- polar o-phase (Pca21) HfO2 (101) film with 8 layers of metal ions and vacuum on both sides, polar c axis, coverage of 1 NH3 per 36 Å² on each face: LDA on r2SCAN+rVV10 geometries (remark: not checked against measurements) bulk energy difference ΔE, parent phase minus monoclinic (P21/c) phase 48.6 meV per cation
- Pbcn Hf0.5Zr0.5O2 (110) slab in vacuum (2 cation layers), orientation given in the axes of a 5.0 × 5.7 × 5.2 Å cell, Hf planes alternating with Zr planes, both faces clean: LDA on r2SCAN+rVV10 geometries (remark: not checked against measurements) bulk energy difference ΔE, parent phase minus monoclinic (P21/c) phase 194.3 meV per cation
- polar o-phase (Pca21) ZrO2 (100) film with 4 layers of metal ions and vacuum on both sides, bulk polarization along c, pristine surfaces: PBEsol on r2SCAN+rVV10 geometries (remark: not checked against measurements) bulk energy difference ΔE, parent phase minus monoclinic (P21/c) phase 52.3 meV per cation